{"compound": "ordered Hf0.75Zr0.25O2", "space_group": "P-4m2, #115", "system": "(001) plane strained biaxially by -2.4%", "method": "DFT (LDA)", "hole conductivity effective mass (directional harmonic mean) [m_e]": 1.041, "elastic strain energy [meV per atom]": 25.24, "mean in-plane stress σ_∥ (positive = tensile) [GPa]": -16.41}
{"compound": "WS3", "space_group": "P6/mmm, #191", "method": "RPBE", "density of states within about 0.4 eV of the Fermi energy [states/eV per atom]": 0.509}
{"compound": "ZrTaWC3", "space_group": "P-3m1, #164", "system": "ordered P-3m1 structure with 0% unlike-atom pairs", "method": "DFT-PBEsol", "formation enthalpy [eV per atom]": -0.51}
{"compound": "wurtzite CuI", "method": "PBE+D3(BJ)", "minimum optical phonon frequency ω_min at the Γ point (imaginary modes negative) [cm^-1]": 32.05}
{"compound": "LaPrCl6", "space_group": "P-6, #174", "method": "DFT-PBEsol", "unit-cell edge length a [Å]": 7.405, "c [Å]": 4.251, "volumetric mass density [g cm⁻³]": 4.051, "mean NN distance [Å]": 2.887, "smallest first-neighbour distance of praseodymium [Å]": 2.872, "first-shell Pr bond distance (max.) [Å]": 2.909}
{"compound": "CsKHfF6", "space_group": "P3m1", "method": "PET-MAD-S 1.6 (machine-learned potential)", "formation enthalpy [eV per atom]": -3.71}
{"compound": "InScO3", "space_group": "Pm-3m, #221", "method": "DFT-PBE", "remark": "without LO-TO splitting", "top zone-centre optical mode [cm^-1]": 644}
{"compound": "Ga2Al2SbAs3", "space_group": "P-4m2", "method": "PET-OMAD-S (machine-learned potential)", "bulk modulus B [GPa]": 59}